Computed values

formula; space group; functional; remark; result
RbAgTe (rubidium silver telluride); P6₃/mmc, no. 194; r²SCAN+rVV10; -; "m_h* along the heaviest direction 3.74 m₀; splitting between the top two valence bands at the VBM 0.00 eV; minimum interband spacing to the next-higher band over near-edge electron states 0.50 eV; smallest energy separation to the next band among states near the valence band maximum 0.00 eV; energy of the lowest opposite-spin conduction state above the conduction band minimum 0.00 eV; depth of the highest opposite-spin valence state below the valence band maximum 0.00 eV"
AgP₈I; P1̄, no. 2; r2SCAN; -; "m_h* along the heaviest direction 29.25 m₀; splitting between the top two valence bands at the VBM 0.20 eV; minimum interband spacing to the next-higher band over near-edge electron states 0.23 eV; smallest energy separation to the next band among states near the valence band maximum 0.00 eV; energy of the lowest opposite-spin conduction state above the conduction band minimum 0.00 eV; depth of the highest opposite-spin valence state below the valence band maximum 0.00 eV"
AgI; F-43m; r²SCAN+rVV10; -; "m_h* along the heaviest direction 0.81 m₀; splitting between the top two valence bands at the VBM 0.00 eV; minimum interband spacing to the next-higher band over near-edge electron states 4.35 eV; smallest energy separation to the next band among states near the valence band maximum 0.00 eV; largest effective mass of either carrier type along any direction 0.81 m₀; maximum DOS mass m_d* of the two carrier types 2.12 m₀"
NaNbS₃ (sodium niobium sulfide); Pna2₁, no. 33; r²SCAN+rVV10; -; "m_h* along the heaviest direction 1.72 m₀; splitting between the top two valence bands at the VBM 0.02 eV; minimum interband spacing to the next-higher band over near-edge electron states 0.02 eV; smallest energy separation to the next band among states near the valence band maximum 0.00 eV; energy of the lowest opposite-spin conduction state above the conduction band minimum 0.00 eV; depth of the highest opposite-spin valence state below the valence band maximum 0.00 eV"
Mg2Ga2Se2S3; P-3m1; r²SCAN+rVV10; or more; m_h* along the heaviest direction 50 m₀
BiSbTe₂S; R3m, no. 160; r2SCAN; -; "m_h* along the heaviest direction 0.15 m₀; splitting between the top two valence bands at the VBM 1.03 eV; minimum interband spacing to the next-higher band over near-edge electron states 0.46 eV; smallest energy separation to the next band among states near the valence band maximum 0.94 eV; N_v*K* (electrons, r2SCAN) 0.90"
TlInS2-III; P63/mmc; r²SCAN+rVV10; -; "m_h* along the heaviest direction 2.22 m₀; splitting between the top two valence bands at the VBM 1.05 eV; minimum interband spacing to the next-higher band over near-edge electron states 1.06 eV; smallest energy separation to the next band among states near the valence band maximum 0.81 eV; average effective mass of the heavier carrier 0.42 m₀"
TlCuZrSe₃ (thallium copper zirconium selenide); Cmcm, no. 63; r2SCAN; -; "m_h* along the heaviest direction 32.71 m₀; splitting between the top two valence bands at the VBM 0.31 eV; minimum interband spacing to the next-higher band over near-edge electron states 0.00 eV; smallest energy separation to the next band among states near the valence band maximum 0.24 eV; energy of the lowest opposite-spin conduction state above the conduction band minimum 0.00 eV; depth of the highest opposite-spin valence state below the valence band maximum 0.00 eV"
Rb₂Cu₂SnTe₄ (rubidium copper tin telluride); Fmm2, no. 42; r2SCAN; -; "m_h* along the heaviest direction 2.304 m₀; splitting between the top two valence bands at the VBM 0.55 eV; conduction-band complexity factor 0.9"
InSb₂S₄Cl; C2/m, no. 12; r²SCAN+rVV10; -; "m_h* along the heaviest direction 4.57 m₀; splitting between the top two valence bands at the VBM 0.28 eV; minimum interband spacing to the next-higher band over near-edge electron states 0.03 eV; smallest energy separation to the next band among states near the valence band maximum 0.07 eV; mean conduction-band effective mass parallel to the layers 0.34 m₀"
alpha-MnS; Fm-3m; r²SCAN+rVV10; -; "m_h* along the heaviest direction 0.43 m₀; splitting between the top two valence bands at the VBM 0.00 eV; minimum interband spacing to the next-higher band over near-edge electron states 0.90 eV; smallest energy separation to the next band among states near the valence band maximum 0.00 eV"
CaZrN₂ (calcium zirconium nitride); R3̄m, no. 166; r2SCAN; -; "m_h* along the heaviest direction 0.97 m₀; splitting between the top two valence bands at the VBM 0.00 eV; minimum interband spacing to the next-higher band over near-edge electron states 4.22 eV; smallest energy separation to the next band among states near the valence band maximum 0.00 eV; energy of the lowest opposite-spin conduction state above the conduction band minimum 0.00 eV; depth of the highest opposite-spin valence state below the valence band maximum 0.00 eV"
Mo₂TeSe₃; P3m1, no. 156; r2SCAN; -; "m_h* along the heaviest direction 8.16 m₀; splitting between the top two valence bands at the VBM 0.82 eV; minimum interband spacing to the next-higher band over near-edge electron states 0.44 eV; smallest energy separation to the next band among states near the valence band maximum 0.38 eV; average in-plane hole effective mass (r2SCAN) 0.98 m₀"
LiZn₂BO₄; Pc, no. 7; r2SCAN; -; "m_h* along the heaviest direction 7.21 m₀; splitting between the top two valence bands at the VBM 0.10 eV; minimum interband spacing to the next-higher band over near-edge electron states 2.64 eV; smallest energy separation to the next band among states near the valence band maximum 0.10 eV; energy of the lowest opposite-spin conduction state above the conduction band minimum 0.00 eV; depth of the highest opposite-spin valence state below the valence band maximum 0.00 eV"
CrSiTe3; R-3; r²SCAN+rVV10; -; "m_h* along the heaviest direction 12.03 m₀; splitting between the top two valence bands at the VBM 0.00 eV; minimum interband spacing to the next-higher band over near-edge electron states 0.44 eV; smallest energy separation to the next band among states near the valence band maximum 0.00 eV"
NaBiBr₂F₂; Pmma, no. 51; PBE+D3; -; "m_h* along the heaviest direction 20.43 m₀; hole DOS mass 8.17 m₀; splitting between the top two valence bands at the VBM 0.05 eV; smallest energy separation to the next band among states near the valence band maximum 0.00 eV; average effective mass m* of the heavier charge carrier relative to that of the lighter one 2.32; average effective mass of the heavier carrier 2.38 m₀"